| compound | symmetry | method | result |
|---|---|---|---|
| USbTe | No. 129 | r2SCAN+rVV10 | ρλ along the worst axis 236 ×10⁻¹⁶ Ω m²; current spin polarisation P -74 % |
| LaPdCd<sub>2</sub> | No. 63 | r2SCAN | ρλ along the worst axis 41.3 ×10⁻¹⁶ Ω m² |
| LaAg3 | Cmcm | r2SCAN | ρλ along the worst axis 35.2 ×10⁻¹⁶ Ω m² |
| La<sub>5</sub>NiPb<sub>3</sub> | No. 193 | r2SCAN | ρλ along the worst axis 65.1 ×10⁻¹⁶ Ω m²; current spin polarisation P 44 % |
| AgGa<sub>11</sub>Sn | No. 12 | r2SCAN | ρλ along the worst axis 12.8 ×10⁻¹⁶ Ω m² |
| Nb<sub>2</sub>VMo<sub>2</sub> | No. 166 | r2SCAN | ρλ along the worst axis 9.04 ×10⁻¹⁶ Ω m² |
| La<sub>3</sub>Cu<sub>9</sub>Zn<sub>2</sub> | No. 71 | r2SCAN | ρλ along the worst axis 21.5 ×10⁻¹⁶ Ω m² |
| Sc3Ni2Ga | P4/mmm | r2SCAN | ρλ along the worst axis 14.4 ×10⁻¹⁶ Ω m² |
| Zr<sub>3</sub>RhCu<sub>2</sub> | No. 65 | r2SCAN | ρλ along the worst axis 17.1 ×10⁻¹⁶ Ω m² |
| Ca<sub>3</sub>PtIn<sub>3</sub>Sn<sub>2</sub> | No. 189 | r2SCAN | ρλ along the worst axis 32.4 ×10⁻¹⁶ Ω m² |
| Pt3CuZn6 | P21/m | r2SCAN | ρλ along the worst axis 20.0 ×10⁻¹⁶ Ω m² |
| Pd<sub>6</sub>AuIn | No. 187 | r2SCAN | ρλ along the worst axis 11.2 ×10⁻¹⁶ Ω m² |
| La3CoGa3Si2 | P-62m | r2SCAN | ρλ along the worst axis 49.7 ×10⁻¹⁶ Ω m² |
| Zr<sub>2</sub>Co<sub>3</sub>CuAl<sub>2</sub> | No. 156 | r2SCAN | ρλ along the worst axis 45.6 ×10⁻¹⁶ Ω m² |
| Y<sub>5</sub>IrPd<sub>2</sub> | No. 55 | r2SCAN | ρλ along the worst axis 39.1 ×10⁻¹⁶ Ω m² |
| Nb12Ge3As | Pmmm | r2SCAN | ρλ along the worst axis 12.6 ×10⁻¹⁶ Ω m² |